Relaxed structures from a DFT study of Mn on Ge's site in Ge (Fd-3m); at the measured lattice

They can include metastable forms, forms that only their symmetry keeps from distorting, and reference structures, such as a clean host or a free molecule. Many lattices were held, and may come from another functional. Learned potentials proposed many of the starting structures, and made any amorphous part.

A supercell with the defect (215 Ge and 1 Mn atoms, charge -1, net moment 4 μB), relaxed in HSE06:
216
Lattice="-16.9712 0.0001 0 -0.0001 16.9732 0 0 0 -16.9735" pbc="T T T"
Ge -16.271 0.707 -16.27
Ge -10.602 0.711 -16.266
Ge -4.953 0.713 -16.263
Ge -13.436 3.535 -16.262
Ge -7.784 3.53 -16.265
Ge -2.121 3.544 -16.264
Ge -16.264 6.376 -16.265
Ge -10.601 6.361 -16.263
Ge -4.964 6.351 -16.263
Ge -13.434 9.182 -16.269
Ge -7.771 9.194 -16.265
Ge -2.122 9.193 -16.256
Ge -10.607 12.016 -16.27
Ge -4.939 12.023 -16.265
Ge -16.231 12.052 -16.279
Ge -13.423 14.865 -16.271
Ge -7.779 14.851 -16.262
Ge -2.133 14.852 -16.27
Ge -12.025 2.117 -14.852
Ge -0.707 2.127 -14.852
Ge -14.854 4.954 -14.856
Ge -12.013 7.779 -14.851
Ge -14.857 10.603 -14.866
Ge -9.187 10.608 -14.853
Ge -12.025 13.433 -14.859
Ge -6.361 13.433 -14.856
Ge -0.713 13.427 -14.868
Ge -14.854 16.262 -14.859
Ge -9.197 16.262 -14.852
Ge -3.535 16.273 -14.853
Ge -6.366 2.125 -14.846
Ge -9.189 4.947 -14.846
Ge -3.54 4.951 -14.845
Ge -6.365 7.775 -14.845
Ge -0.744 7.764 -14.847
Ge -3.552 10.571 -14.848
Ge -16.276 9.184 -13.452
Ge -2.132 12.009 -13.452
Ge -13.441 0.701 -13.438
Ge -7.781 0.702 -13.436
Ge -2.126 0.713 -13.435
Ge -16.263 3.537 -13.433
Ge -10.612 3.533 -13.436
Ge -4.952 3.535 -13.43
Ge -2.118 6.346 -13.421
Ge -13.439 6.365 -13.439
Ge -7.78 6.363 -13.43
Ge -10.601 9.19 -13.435
Ge -4.969 9.197 -13.421
Ge -13.436 12.014 -13.439
Ge -7.778 12.023 -13.434
Ge -10.613 14.847 -13.438
Ge -4.95 14.848 -13.44
Ge -16.272 14.85 -13.44
Ge -14.852 2.118 -12.025
Ge -9.193 2.121 -12.024
Ge -3.537 2.125 -12.016
Ge -0.707 4.942 -12.013
Ge -12.024 4.951 -12.025
Ge -6.36 4.955 -12.018
Ge -14.854 7.782 -12.029
Ge -9.189 7.778 -12.015
Ge -3.538 7.778 -12.029
Ge -12.019 10.601 -12.023
Ge -6.373 10.608 -12.013
Ge -0.708 10.608 -12.032
Ge -14.856 13.431 -12.03
Ge -9.197 13.435 -12.025
Ge -3.534 13.433 -12.03
Ge -12.026 16.261 -12.027
Ge -6.363 16.263 -12.025
Ge -0.715 16.268 -12.024
Ge -16.264 0.702 -10.606
Ge -10.61 0.704 -10.61
Ge -4.952 0.704 -10.606
Ge -13.437 3.534 -10.609
Ge -7.778 3.537 -10.607
Ge -2.121 3.535 -10.6
Ge -16.267 6.367 -10.608
Ge -10.61 6.363 -10.605
Ge -4.946 6.369 -10.603
Ge -13.442 9.19 -10.608
Ge -7.78 9.194 -10.6
Ge -2.122 9.193 -10.614
Ge -16.27 12.017 -10.609
Ge -10.612 12.023 -10.606
Ge -4.949 12.02 -10.609
Ge -13.44 14.847 -10.613
Ge -7.781 14.85 -10.609
Ge -2.125 14.845 -10.609
Ge -12.022 2.12 -9.196
Ge -6.362 2.125 -9.192
Ge -0.71 2.123 -9.196
Ge -14.849 4.955 -9.198
Ge -9.189 4.953 -9.192
Ge -3.534 4.956 -9.189
Ge -12.022 7.78 -9.194
Ge -6.359 7.781 -9.189
Ge -0.705 7.786 -9.193
Ge -14.853 10.608 -9.192
Ge -9.193 10.605 -9.197
Ge -3.529 10.61 -9.193
Ge -12.029 13.434 -9.196
Ge -6.36 13.438 -9.198
Ge -0.708 13.434 -9.192
Ge -14.853 16.258 -9.196
Ge -9.194 16.265 -9.196
Ge -3.535 16.265 -9.195
Ge -13.437 0.701 -7.784
Ge -7.779 0.708 -7.778
Ge -2.122 0.714 -7.784
Ge -16.26 3.535 -7.783
Ge -10.607 3.536 -7.778
Ge -4.948 3.542 -7.775
Ge -13.438 6.365 -7.777
Ge -7.773 6.366 -7.775
Ge -2.119 6.37 -7.772
Ge -16.265 9.194 -7.771
Ge -10.601 9.194 -7.785
Ge -4.945 9.197 -7.772
Ge -13.441 12.022 -7.774
Ge -7.782 12.027 -7.785
Ge -2.121 12.022 -7.771
Ge -16.265 14.846 -7.774
Ge -4.95 14.849 -7.778
Ge -10.614 14.851 -7.784
Ge -14.847 2.12 -6.372
Ge -9.19 2.124 -6.364
Ge -3.533 2.129 -6.365
Ge -12.018 4.954 -6.366
Ge -6.359 4.956 -6.362
Ge -0.7 4.953 -6.365
Ge -14.846 7.781 -6.359
Ge -9.185 7.782 -6.365
Ge -12.009 10.61 -6.376
Ge -6.365 10.616 -6.368
Ge -0.705 10.611 -6.356
Ge -14.855 13.432 -6.357
Ge -9.194 13.44 -6.372
Ge -3.536 13.441 -6.358
Ge -12.027 16.261 -6.367
Ge -6.361 16.27 -6.366
Ge -0.706 16.278 -6.376
Ge -3.523 7.792 -6.348
Ge -16.264 0.711 -4.954
Ge -10.611 0.704 -4.955
Ge -4.949 0.716 -4.951
Ge -13.434 3.532 -4.957
Ge -10.599 6.366 -4.951
Ge -13.414 9.197 -4.967
Ge -10.603 12.023 -4.955
Ge -7.783 14.853 -4.957
Ge -2.118 14.873 -4.968
Ge -7.774 3.541 -4.949
Ge -2.12 3.543 -4.946
Ge -16.265 6.367 -4.942
Ge -4.945 6.37 -4.944
Ge -7.772 9.195 -4.946
Ge -2.109 9.208 -4.917
Ge -16.268 12.019 -4.928
Ge -4.952 12.021 -4.943
Ge -13.44 14.847 -4.946
Ge -12.017 2.124 -3.542
Ge -6.36 2.129 -3.536
Ge -0.705 2.125 -3.535
Ge -14.844 4.947 -3.539
Ge -9.186 4.955 -3.536
Ge -3.528 4.961 -3.53
Ge -12.017 7.775 -3.541
Ge -6.354 7.787 -3.53
Ge -0.67 7.802 -3.506
Ge -14.83 10.579 -3.546
Ge -9.189 10.61 -3.536
Ge -3.519 10.646 -3.51
Ge -12.016 13.435 -3.537
Ge -6.369 13.443 -3.539
Ge -0.738 13.457 -3.546
Ge -14.852 16.27 -3.537
Ge -9.191 16.271 -3.542
Ge -3.54 16.27 -3.541
Ge -13.435 0.711 -2.126
Ge -7.785 0.716 -2.124
Ge -2.125 0.707 -2.121
Ge -16.266 3.541 -2.118
Ge -10.599 3.53 -2.124
Ge -4.947 3.543 -2.119
Ge -13.403 6.33 -2.122
Ge -7.772 6.368 -2.119
Ge -2.118 6.385 -2.109
Ge -16.192 9.196 -2.083
Ge -10.607 9.191 -2.122
Ge -4.93 9.198 -2.11
Ge -13.436 12.02 -2.131
Ge -7.775 12.021 -2.118
Ge -2.123 12.091 -2.087
Ge -16.267 14.85 -2.131
Ge -10.603 14.853 -2.126
Ge -4.986 14.885 -2.122
Ge -14.848 2.124 -0.709
Ge -9.192 2.122 -0.707
Ge -3.533 2.128 -0.706
Ge -12 4.933 -0.703
Ge -6.37 4.944 -0.705
Ge -0.705 4.959 -0.706
Ge -14.81 7.74 -0.732
Ge -9.187 7.782 -0.706
Ge -3.544 7.773 -0.667
Ge -12.026 10.607 -0.711
Ge -6.356 10.611 -0.707
Mn -0.717 10.6 -0.729
Ge -9.19 13.439 -0.709
Ge -14.833 13.454 -0.713
Ge -3.576 13.476 -0.735
Ge -12.012 16.275 -0.713
Ge -6.383 16.287 -0.703
Ge -0.708 16.261 -0.712
